First-principles data

GGA-PBE run on LaMgPt2Si in P4/nmm finished: calculated band gap = 0.00 eV
an optimally tuned hybrid with spin-orbit coupling run on Ta2Ba3O8 in R-3m finished: calculated band gap = 7.02 eV